DFT results

With LAK on r2SCAN geometries, we obtain for a-InGaZnO (In:Ga:Zn = 1:3:6) (defect-free) (remark: such values missed their lab check, which had only other elements; a learned potential made the glass) an average absolute indium-115 quadrupole coupling constant C_Q (mean of 4 quenched samples) of 216 MHz, a site-averaged absolute QCC (C_Q) of In-115, minimum among 4 quenched structures of 180 MHz, an average magnitude of the ¹¹⁵In quadrupole coupling constant C_Q, highest of 4 melt-quenched structures of 260 MHz and a scatter (1σ) of the mean size of the quadrupole coupling C_Q of ¹¹⁵In (over 4 quenched samples) of 39 MHz. Calculations on the 24 In atoms in a-InGaZnO₄ (cooling rate 3 K/ps) (defect-free, quenched sample 5) with r2SCAN with semicore states (remark: such values missed their lab check, which had only other elements; a learned potential made the glass) yield an absolute indium-115 quadrupolar coupling C_Q averaged over all indium atoms of 227 MHz, a mean abs(C_Q) of ¹¹⁵In (14 sites, In–O CN = 5) of 243 MHz and a mean abs(C_Q) of ¹¹⁵In (9 sites, In–O CN = 6) of 195 MHz. With r2SCAN with semicore states, we obtain for the 28 In atoms in a-InGaZnO (In:Ga:Zn = 2:1:2) (defect-free, quenched sample 2) (remark: such values missed their lab check, which had only other elements; a learned potential made the glass) an absolute indium-115 quadrupolar coupling C_Q averaged over all indium atoms of 223 MHz, a mean abs(C_Q) of ¹¹⁵In (9 sites, In–O CN = 5) of 214 MHz and a mean abs(C_Q) of ¹¹⁵In (17 sites, In–O CN = 6) of 219 MHz.